DFT results

Compound  Symmetry  System  Method  Remark  Result
SiH<sub>2</sub>Cl<sub>2</sub> on Si-terminated TaSi<sub>2</sub>(10-12) with a preadsorbed CH<sub>3</sub> density of 7.9 × 10¹⁴ cm⁻²  -  1.53 nm² cell  rev-vdW-DF2  this method missed its lab check on clean surfaces; the surface itself rearranges; an adsorbed state may be short-lived; it may split as it lands; the layer has a lower arrangement that the search missed; it binds differently on the clean surface  adsorption energy relative to that on the clean surface (positive = destabilized) 0.50 eV
ZnTe (F-43m) with Ga on 6.25% of the Zn sites (1.1×10²¹ cm⁻³)  -  periodic array of neutral dopants, at the undoped r2SCAN+rVV10 lattice, no spin-orbit coupling  TASK on r2SCAN geometries  not checked against measurements  magnetic moment per impurity atom 1 μ_B; spin magnetic moment at the Ga site 0.32 μ_B; moment carried by the atoms neighbouring gallium 0.38 μ_B
monoclinic HfO2  P21/c  Zr on Hf's site next to interstitial Cu, charge +3, atom: O with 1 Cu at 1.83 Å, 2 Hf at 2.18 to 2.20 Å and 1 Zr at 2.32 Å, 1.8 Å from the defect  r2SCAN ΔSCF  such values missed their lab check  initial-state contribution to the O 1s core-level shift relative to the same site in the perfect crystal 1.98 eV
SiC  F-43m  Fe on Si's site at the C core of the 90° Shockley partial, Burgers vector 1/6⟨112⟩, line along ⟨110⟩, glide plane (111), core structure: glide set, with the double-period reconstruction, one defect per 12.3 Å of line  HSE06 on r2SCAN geometries  not checked against measurements  lowest-formation-energy charge state in the dislocation core, E<sub>F</sub> at midgap 0.00 e; thermodynamically stable defect charge state in bulk, midgap Fermi level -1 e; charge transition level ε(0/-1) at the dislocation core, relative to the bulk VBM 1.64 eV; ε(+2/+1) − E<sub>VBM</sub> in the bulk 0.12 eV; ε(+1/0) − E<sub>VBM</sub> in the bulk 0.57 eV; ε(0/-1) − E<sub>VBM</sub> in the bulk 0.97 eV